First-principles data

1. am-InGaZnO4, O atom (bonded to 2 In, 1 Ga and 1 Zn; 3.57 Å from the defect) at an O vacancy (charge 0; the missing O was bonded to 3 In and 1 Ga; nearest metals In at 1.8 Å, In at 2.0 Å, In at 2.2 Å, Ga at 2.4 Å and Ga at 3.3 Å): r2SCAN meta-GGA (remark: not checked against measurements; a learned potential made the glass; with the core hole its sign may differ) initial-state O 1s core-level binding energy shift relative to the O average in the defect-free film -0.02 eV, change in the atom's initial-state O 1s binding energy on introducing the defect -0.09 eV